Calculated properties

Formula & Symmetry & Case & Theory & Largest displacement magnitude among host-lattice atoms [angstrom] \\
\hline
Y3AgIn5 & P31m & neutral In interstitial, 27-atom cell & DFT (r2SCAN) & 2.045 \\
Hf6IrSb2 & No. 157 & neutral vacant Hf site (14-fold site), 27-atom cell & DFT (r2SCAN) & 0.206 \\
NaAg2BiBr6 & No. 146 & neutral interstitial O, 30-atom cell & DFT (r2SCAN) & 2.552 \\
K4AgAuP2 & No. 12 & neutral vacant Ag site, 32-atom cell & DFT (r2SCAN) & 0.105 \\
Co3AsO8 & No. 166 & neutral interstitial As, 48-atom cell & DFT (r2SCAN) & 3.262 \\
Ti10CuSb5 & No. 5 & neutral interstitial O, 32-atom cell & DFT (r2SCAN) & 0.233 \\
LaAuS2 & No. 57 & neutral interstitial S, 32-atom cell & DFT (r2SCAN) & 1.046 \\
Zr4CO & Pnc2 & neutral O interstitial, 24-atom cell & DFT (r2SCAN) & 0.045 \\
Sn4GeSSe9 & No. 1 & neutral interstitial S, 30-atom cell & rVV10 & 0.696 \\
Co3Cu2 & Cm & neutral N interstitial, 30-atom cell & DFT (r2SCAN) & 0.149 \\
Ca2AgN & No. 63 & neutral interstitial B, 32-atom cell & DFT (r2SCAN) & 0.740 \\
CsRbCa2Bi2 & No. 99 & neutral vacant Cs site, 24-atom cell & DFT (r2SCAN) & 0.206 \\
Hf10PtSb5 & No. 5 & neutral interstitial H, 32-atom cell & DFT (r2SCAN) & 0.056 \\
Ba2TiMoO6 & No. 139 & neutral interstitial B, 30-atom cell & DFT (r2SCAN) & 0.458 \\
IrIn8O8 & No. 139 & neutral interstitial C, 34-atom cell & DFT (r2SCAN) & 0.224 \\
Hf3GaN2 & P63/mmc & neutral C interstitial, 48-atom cell & DFT (r2SCAN) & 0.103 \\
BaPtCu & P-6m2 & neutral B interstitial, 24-atom cell & DFT (r2SCAN) & 0.736 \\
In5GaP4As2 & P3m1 & neutral H interstitial, 36-atom cell & DFT (r2SCAN) & 0.476 \\
TlCrF6 & No. 148 & neutral vacant F site, 32-atom cell & DFT (r2SCAN) & 0.454 \\
Ba2SrAg6 & No. 162 & neutral interstitial C, 27-atom cell & DFT (r2SCAN) & 0.467 \\
ZrRh8Sb2 & No. 71 & neutral interstitial Zr, 33-atom cell & DFT (r2SCAN) & 0.141 \\
Fr2GeAs2 & No. 15 & neutral interstitial Li, 30-atom cell & DFT (r2SCAN) & 0.558 \\
RuIr6Ga & No. 123 & neutral interstitial B, 32-atom cell & DFT (r2SCAN) & 0.133 \\
NaNiO6I & No. 149 & neutral vacant O site, 27-atom cell & DFT (r2SCAN) & 0.165 \\